Simulation summary

IrGeAs (space group P21/c) by r2SCAN => mean Bader basin volume (Ir) 18.6 Å³, mean Bader basin volume (Ge) 14.9 Å³, mean Bader basin volume (As) 17.6 Å³